We ran r2SCAN+U on CsTiP2O7 in #14 and found that its calculated bandgap energy is 1.91 eV.
We ran DFT (r2SCAN) on Sc2ZrInO in P4/mmm and found that its per-atom electron population of the occupied In(5p) states is 2.7, its occupied In 5p band centre relative to E_F is -2.47 eV, its per-atom electron population of the occupied O(2p) states is 4.9 and its occupied O 2p band centre relative to E_F is -7.04 eV.
When ZrMn2Ge2 in I4/mmm is calculated with DFT (r2SCAN), the imaginary dielectric function ε_2 (interband only) at 0.5 eV is 46, the imaginary dielectric function ε_2 (interband only) at 0.75 eV is 39, the imaginary dielectric function ε_2 (interband only) at 1 eV is 26, the imaginary dielectric function ε_2 (interband only) at 1.25 eV is 23, the imaginary dielectric function ε_2 (interband only) at 1.5 eV is 21 and the imaginary dielectric function ε_2 (interband only) at 2 eV is 19.
When CaRhPdGa2 in I-4m2 is calculated with DFT (r2SCAN), the electric field gradient V_zz at Ca is -2.29 ×10²¹ V/m², the Ca-site field-gradient asymmetry parameter is 0.00, the absolute value of the nuclear quadrupole coupling constant of calcium is 2.25 MHz, the highest-frequency Ca NQR line is 0.483 MHz, the electric field gradient V_zz at Rh is 0.78 ×10²¹ V/m² and the Rh-site field-gradient asymmetry parameter is 0.00.
When Y6BiAs3S2 in #12 is calculated with DFT (r2SCAN), the average QTAIM charge of Y is 1.78 e, the average QTAIM charge of Bi is -1.68 e, the average QTAIM charge of As is -1.94 e and the average QTAIM charge of S is -1.59 e.
We ran r2SCAN+rVV10 on Na3La2UTe6 (sodium lanthanum uranium telluride) in #12 and found that its average volume per atom is 33.8 Å³/atom.
We ran r2SCAN+rVV10 on C13H21BrN2O in P-1 and found that its per-atom electron population of the occupied C(2p) states is 2.9, its barycentre of the filled part of the C 2p band referenced to the valence band edge E_v is -4.73 eV, its per-atom electron population of the occupied H(1s) states is 0.6, its barycentre of the filled part of the H 1s band referenced to the valence band edge E_v is -4.99 eV, its per-atom electron population of the occupied O(2p) states is 5.0 and its barycentre of the filled part of the O 2p band referenced to the valence band edge E_v is -3.35 eV.
When Ba2AlGeP in #11 is calculated with r2SCAN+rVV10, the C44 is 20.8 GPa, the C55 is 13.8 GPa, the C66 is 14.3 GPa, the C15 is -3.5 GPa, the C25 is -2.4 GPa and the C35 is 6.6 GPa.
We ran DFT (r2SCAN) on intermetallic Sc3MgPd4 in #166 (remark: metallic, and in good metals electrons carry most of the heat) and found that its K/μ is 3.07, its v_l is 4.86 km/s, its S-wave velocity V_S is 2.31 km/s, its Debye-averaged speed of sound is 2.60 km/s, its θ_D is 299 K and its minimal lattice thermal conductivity (k_min) is 0.79 W/m-K.
We ran DFT (r2SCAN) on Mg3Rh4Bi in R-3m (remark: metallic, and in good metals electrons carry most of the heat) and found that its K/μ is 1.88, its v_l is 5.07 km/s, its S-wave velocity V_S is 2.83 km/s, its Debye-averaged speed of sound is 3.15 km/s, its θ_D is 374 K and its minimal lattice thermal conductivity (k_min) is 0.95 W/m-K.
When Li2Tl2NiF6 in R-3m is calculated with r2SCAN+U, the ΔH_f is -2.42 eV atom⁻¹.
When LaYAg in I4mm is calculated with DFT (r2SCAN), the ΔH_f is -0.18 eV atom⁻¹.